crystal & system & theory & remark & result \\
\hline
germanium–hydrogen bond scission in GeH$_3$-H on reaction with OH⁻ under aqueous conditions & 3 further explicit waters, etchant at 1 mol/L, associative path & DLPNO-CCSD(T)/CBS//B3LYP-D4 plus ωB97M-V/SMD solvation & this method missed its lab check; in ωB97M-V/SMD it lies below a neighboring minimum, so is no barrier from that side & Gibbs energy of the first transition state relative to the separated reactants (Ge-O forms, 25 °C) 111.2 kJ/mol \\
fluorinated α-Al$_2$O$_3$(0001) with 15.3 F/nm² & top Al atom (originally bonded to 3 O and 3 F) carrying 1 en (en = ethylenediamine), 1.37 nm² cell & r2SCAN+rVV10 & - & Bader charge of the Al atom 2.60 e; total Bader charge of the ligands 0.12 e; outward displacement of the Al atom 1.58 Å; length of the Al atom's shortest bond to the surface 1.70 Å; number of the Al atom's remaining bonds to the surface 3 \\
hydroxylated α-cristobalite SiO$_2$(101) (single silanols, 4.9 OH/nm²) & surface Si atom (bonded to 3 O, and to Ge of the adsorbate; 1.7 Å below the adsorbate-free surface's top heavy atom) beside reacted GeH2 (turned into GeH3O (with OH from the slab, on Si)), coverage 0.61 per nm² & r2SCAN ΔSCF on r2SCAN+rVV10 geometries & its lab check passed, but had no case like this; other products may be lower & core-level Si 2p3/2 binding energy (from the vacuum level of the adsorbate-free surface, calibrated to one measured line) 107.99 eV; core-level Si 2p3/2 binding-energy shift (relative to the substrate's own line) -0.65 eV; initial-state part of the Si 2p3/2 shift (relative to the substrate's own line) -0.15 eV; final-state (screening) part of the Si 2p3/2 shift (relative to the substrate's own line) -0.50 eV \\
6-atom ruthenium cluster on the bare (110) surface of rutile TiO$_2$ & lowest form found, unreacted with the surface & PBEsol & the same calculation in r2SCAN+rVV10 missed its lab check; depends on the slab's thickness & binding energy per atom against isolated adatoms (positive if bound) 2.17 eV; energy to detach one atom as an isolated adatom 3.35 eV; energy per atom relative to the bulk metal 2.29 eV; binding energy per atom against free atoms (positive if bound) 5.48 eV; energy to split into adsorbed clusters of 4 and 2 atoms 3.66 eV; energy to split into adsorbed clusters of 3 and 3 atoms 5.05 eV \\